DFT results

* product adduct in the gas-phase ligand-exchange reaction of PtF$_6$ with Al(CH$_3$)$_2$Cl to give PtClF$_5$ and Al(CH$_3$)$_2$F, S = 1: ωB97X-D3(BJ) S − ΣS(free reactants) at 298 K, 1 bar -138.0 J/(mol K), F–Al bond length for the shorter additional bond between the two reactants 1.84 Å, Mayer bond order of the shorter additional F-Al bond between the two reactants 0.60, d(F–Al) of the longer extra bond linking the two reactants 1.89 Å, MBO(F–Al) for the longer additional inter-reactant bond 0.53, r_F–Cl (extra reactant–reactant bond) 4.07 Å
* gas-phase complex formed between RuF₅ and (CH₃)₂NNH₂ before protolysis releases HF and leaves Ru(CH₃N(CH₃)NH)F₄, quartet spin state: ωB97X-D3(BJ) (remark: spin-contaminated) S − ΣS(free reactants) at 298 K, 1 bar -132.8 J/(mol K), Σq_Hirshfeld (atoms of reactant 1) -0.67 e, net spin population (α − β) on the first reactant moiety 3.98
* product complex of the gas-phase protolysis Ta((CH3)3CN)(N(CH3)2)3 + N2H4 → Ta((CH3)3CN)(N(CH3)2)2(NH2NH) + HN(CH3)2, spin singlet: ωB97X-D3(BJ) S − ΣS(free reactants) at 298 K, 1 bar -186.4 J/(mol K), Σq_Hirshfeld (atoms of reactant 1) -0.05 e
* the product complex of the gas-phase protolysis MoHCp(CO)3 + HI → MoHI(CO)3 + CpH, singlet: ωB97X-D3(BJ) S − ΣS(free reactants) at 298 K, 1 bar -155.2 J/(mol K), Σq_Hirshfeld (atoms of reactant 1) 0.25 e
* initial complex formed between MoO$_2$Cl$_2$ and GeH$_2$ in the gas phase en route to the insertion product MoO$_2$(GeH$_2$Cl)Cl, spin singlet: ωB97X-D3(BJ) S − ΣS(free reactants) at 298 K, 1 bar -156.3 J/(mol K), r_Mo–H (extra reactant–reactant bond) 1.89 Å, MBO(Mo–H) for the additional bond between reactants 1 and 2 0.50, r_O–Ge (extra reactant–reactant bond) 1.94 Å, MBO(O–Ge) for the additional bond between reactants 1 and 2 0.61, Σq_Hirshfeld (atoms of reactant 1) -0.12 e
* reactant complex (RC) for the ligand-exchange reaction TiH$_3$Cl + AlH$_3$ → TiH$_4$ + AlH$_2$Cl in the gas phase, spin singlet: ωB97X-D3(BJ) S − ΣS(free reactants) at 298 K, 1 bar -143.8 J/(mol K), r_Ti–Al (extra reactant–reactant bond) 2.47 Å, MBO(Ti–Al) for the additional bond between reactants 1 and 2 0.61, r_Ti–H (extra reactant–reactant bond) 1.90 Å, MBO(Ti–H) for the additional bond between reactants 1 and 2 0.38, r_H–Al (extra reactant–reactant bond) 1.65 Å
* reactant complex of the gas-phase protolysis Ru(Me-amd)2(CO)2 + HCOOH → Ru(Me-amd)(HCOO)(CO)2 + HMe-amd, singlet; HMe-amd: N,N'-dimethylacetamidine, Me-amd: N,N'-dimethylacetamidinate: ωB97X-D3(BJ) S − ΣS(free reactants) at 298 K, 1 bar -170.2 J/(mol K), Σq_Hirshfeld (atoms of reactant 1) 0.12 e
* complex of Hf(N(CH$_3$)$_2$)3(CH$_3$O) with HN(CH$_3$)$_2$ formed in the gas-phase protolysis of Hf(N(CH$_3$)$_2$)4 by CH$_3$OH, spin singlet: ωB97X-D3(BJ) S − ΣS(free reactants) at 298 K, 1 bar -170.4 J/(mol K), Σq_Hirshfeld (atoms of reactant 1) 0.13 e
* intermediate of the gas-phase ligand exchange Co(tmeda)Cl2 + AlH(CH3)2 → CoH(tmeda)Cl + Al(CH3)2Cl, quartet, with both the old and the new bonds; tmeda: tetramethylethylenediamine: ωB97X-D3(BJ) S − ΣS(free reactants) at 298 K, 1 bar -183.2 J/(mol K), r_Co–Al (extra reactant–reactant bond) 2.80 Å, MBO(Co–Al) for the additional bond between reactants 1 and 2 0.21, Σq_Hirshfeld (atoms of reactant 1) 0.15 e, net spin population (α − β) on the first reactant moiety 2.93
* gas-phase adduct of Ru(CO)$_3$ with HBr preceding oxidative addition to form RuHBr(CO)$_3$, spin singlet: ωB97X-D3(BJ) S − ΣS(free reactants) at 298 K, 1 bar -132.2 J/(mol K), Σq_Hirshfeld (atoms of reactant 1) -0.22 e
* reactant complex of the gas-phase ligand exchange CuI + Al(N(CH3)2)3 → Cu(N(CH3)2) + Al(N(CH3)2)2I, spin singlet: ωB97X-D3(BJ) S − ΣS(free reactants) at 298 K, 1 bar -150.3 J/(mol K), r_Cu–Al (extra reactant–reactant bond) 2.58 Å, MBO(Cu–Al) for the additional bond between reactants 1 and 2 0.12, Σq_Hirshfeld (atoms of reactant 1) -0.13 e
* precursor complex for gas-phase protolysis, AlH(CH$_3$)$_2$ + CH$_3$CH(CH$_3$)OH → AlH(CH$_3$CH(CH$_3$)O)(CH$_3$) + CH$_4$, spin singlet: ωB97X-D3(BJ) S − ΣS(free reactants) at 298 K, 1 bar -175.1 J/(mol K), Σq_Hirshfeld (atoms of reactant 1) -0.30 e
* post-reaction complex of the gas-phase protolysis MoH$_3$Cl$_2$ + H$_2$ → MoH$_4$Cl + HCl, calculated as a doublet: ωB97X-D3(BJ) S − ΣS(free reactants) at 298 K, 1 bar -103.2 J/(mol K), Σq_Hirshfeld (atoms of reactant 1) -0.03 e, net spin population (α − β) on the first reactant moiety 1.00
* an intermediate of the gas-phase ligand exchange RhH2F4 + AlH3 → RhH3F3 + AlH2F, quartet, whose only reacting bonds are the old Rh-F and the new Al-F: ωB97X-D3(BJ) (remark: a species has a lower, rearranged form; a species is a high-lying quartet, not what would really form) S − ΣS(free reactants) at 298 K, 1 bar -117.1 J/(mol K)
* an intermediate of the gas-phase protolysis Ru(C2H5)Cp(CO)2 + H2O2 → Ru(OOH)Cp(CO)2 + C2H6, singlet, in which the incoming O or N is bound to a CO's carbon: ωB97X-D3(BJ) S − ΣS(free reactants) at 298 K, 1 bar -156.2 J/(mol K), r_C–O (extra reactant–reactant bond) 1.37 Å, MBO(C–O) for the additional bond between reactants 1 and 2 0.94, Σq_Hirshfeld (atoms of reactant 1) 0.06 e
* reactant complex of the gas-phase ligand exchange Ti(N(CH3)2)2Cl2 + BH3 → TiH(N(CH3)2)2Cl + BH2Cl, spin singlet: ωB97X-D3(BJ) S − ΣS(free reactants) at 298 K, 1 bar -137.5 J/(mol K), Σq_Hirshfeld (atoms of reactant 1) 0.29 e
* product complex of the gas-phase ligand exchange Pt(CH3)2(cod) + AlI3 → Pt(CH3)(cod)I + Al(CH3)I2, singlet; cod: 1,5-cyclooctadiene: ωB97X-D3(BJ) S − ΣS(free reactants) at 298 K, 1 bar -181.3 J/(mol K), r_Pt–I (extra reactant–reactant bond) 2.79 Å, MBO(Pt–I) for the additional bond between reactants 1 and 2 0.46, Σq_Hirshfeld (atoms of reactant 1) 0.12 e
* product complex of the gas-phase ligand exchange AlF3 + Al(N(CH3)2)3 → Al(N(CH3)2)F2 + Al(N(CH3)2)2F, spin singlet: ωB97X-D3(BJ) S − ΣS(free reactants) at 298 K, 1 bar -186.0 J/(mol K), r_Al–N (extra reactant–reactant bond) 1.91 Å, MBO(Al–N) for the additional bond between reactants 1 and 2 0.71, Σq_Hirshfeld (atoms of reactant 1) -0.37 e
* the product complex of the gas-phase protolysis Ru(CH3)Cp(CO)2 + HCl → Ru(CH3)Cl(CO)2 + CpH, singlet: ωB97X-D3(BJ) S − ΣS(free reactants) at 298 K, 1 bar -124.9 J/(mol K), Σq_Hirshfeld (atoms of reactant 1) 0.30 e
* the reactant complex of the gas-phase protolysis PtF6 + CH3C(O)OH → Pt(CH3C(O)O)F5 + HF, triplet: ωB97X-D3(BJ) S − ΣS(free reactants) at 298 K, 1 bar -136.7 J/(mol K), Σq_Hirshfeld (atoms of reactant 1) -0.51 e, net spin population (α − β) on the first reactant moiety 1.00
* the reactant complex of the gas-phase reaction Ru(cyclo[CHCHCHCHN])(EtCp) + Si(NH2)4 → Ru(cyclo[CHCHCHCHN])(NH2) + Si(NH2)3(cyclo[C(CH2CH3)CHCHCHCH]), singlet; second reactant: a molecular model of an amino group; surface modeled: silicon nitride: ωB97X-D3(BJ) S − ΣS(free reactants) at 298 K, 1 bar -161.4 J/(mol K), Σq_Hirshfeld (atoms of reactant 1) 0.03 e
* encounter complex in the gas-phase protolytic reaction of Ti(NH$_2$)$_3$Cl with NH$_3$ yielding Ti(NH$_2$)$_4$ and HCl, spin singlet: ωB97X-D3(BJ) S − ΣS(free reactants) at 298 K, 1 bar -137.3 J/(mol K), Σq_Hirshfeld (atoms of reactant 1) -0.23 e
* encounter complex in the gas-phase protolytic reaction of Ti(CH$_3$)Cl$_3$ with HCOOH yielding Ti(HCOO)(CH$_3$)Cl$_2$ and HCl, spin singlet: ωB97X-D3(BJ) S − ΣS(free reactants) at 298 K, 1 bar -155.8 J/(mol K), Σq_Hirshfeld (atoms of reactant 1) -0.17 e
* intermediate of the gas-phase protolysis Co(EtCp)2 + HCl → Co(EtCp)Cl + EtCpH, doublet, whose only reacting bonds are the old Co-C and the new H-C; EtCpH: 1-ethylcyclopentadiene: ωB97X-D3(BJ) S − ΣS(free reactants) at 298 K, 1 bar -137.8 J/(mol K), Σq_Hirshfeld (atoms of reactant 1) 0.52 e, net spin population (α − β) on the first reactant moiety 0.97
* product complex of the gas-phase oxygen transfer Mo(CH2CHCHCH2)2 + N2O → MoO(CH2CHCHCH2)2 + N2, S = 1: ωB97X-D3(BJ) S − ΣS(free reactants) at 298 K, 1 bar -97.0 J/(mol K), Σq_Hirshfeld (atoms of reactant 1) 0.38 e, net spin population (α − β) on the first reactant moiety 1.75
* reactant complex of the gas-phase abstraction Ni(acac)2 + NH2 → Ni(CH3C(O)CHC(CH2)O)(acac) + NH3, quartet; acac: acetylacetonate: ωB97X-D3(BJ) (remark: a ground state's spin is unsure) S − ΣS(free reactants) at 298 K, 1 bar -144.6 J/(mol K)
* reactant complex of the gas-phase reaction Mo(MeCp)(CO)(NO) + SiH3NHSiH3 → MoH(N(SiH3)2)(MeCp)(CO)(NO), singlet; second reactant: a molecular model of an imide bridge; surface modeled: silicon nitride: ωB97X-D3(BJ) S − ΣS(free reactants) at 298 K, 1 bar -198.9 J/(mol K), r_Mo–Si (extra reactant–reactant bond) 2.48 Å, MBO(Mo–Si) for the additional bond between reactants 1 and 2 0.76, r_Mo–H (extra reactant–reactant bond) 1.73 Å, MBO(Mo–H) for the additional bond between reactants 1 and 2 0.60, Σq_Hirshfeld (atoms of reactant 1) 0.20 e
* product adduct in the gas-phase ligand-exchange reaction of InH$_2$Cl with AlH$_3$ to give InH$_3$ and AlH$_2$Cl, spin singlet: ωB97X-D3(BJ) S − ΣS(free reactants) at 298 K, 1 bar -142.4 J/(mol K), r_In–Al (extra reactant–reactant bond) 2.74 Å, MBO(In–Al) for the additional bond between reactants 1 and 2 0.33, r_In–H (extra reactant–reactant bond) 1.94 Å, MBO(In–H) for the additional bond between reactants 1 and 2 0.37, r_H–Al (extra reactant–reactant bond) 1.72 Å
* reactant complex of the gas-phase reaction MoH2Cp2 + SiF(OH)(OSiH3)2 → MoH(OSiF(OSiH3)2)Cp2 + H2, singlet; second reactant: a molecular model of a silanol beside a fluoride; surface modeled: silica: ωB97X-D3(BJ) S − ΣS(free reactants) at 298 K, 1 bar -197.1 J/(mol K), Σq_Hirshfeld (atoms of reactant 1) 0.15 e
* post-reaction complex of the gas-phase protolysis IrF$_6$ + CH$_3$SH → Ir(CH$_3$S)F$_5$ + HF, spin-3/2 state: ωB97X-D3(BJ) S − ΣS(free reactants) at 298 K, 1 bar -119.8 J/(mol K), Σq_Hirshfeld (atoms of reactant 1) -0.54 e, net spin population (α − β) on the first reactant moiety 2.12
* complex of Ta(N(CH$_3$)$_2$)4(HCOO) with HN(CH$_3$)$_2$ formed in the gas-phase protolysis of Ta(N(CH$_3$)$_2$)5 by HCOOH, spin singlet: ωB97X-D3(BJ) S − ΣS(free reactants) at 298 K, 1 bar -189.2 J/(mol K), Σq_Hirshfeld (atoms of reactant 1) 0.19 e
* the reactant complex of the gas-phase ligand exchange Ni(acac)2 + Al(CH3)2Cl → Ni(acac)Cl + Al(acac)(CH3)2, triplet; acac: acetylacetonate: ωB97X-D3(BJ) (remark: a ground state's spin is unsure) S − ΣS(free reactants) at 298 K, 1 bar -194.8 J/(mol K)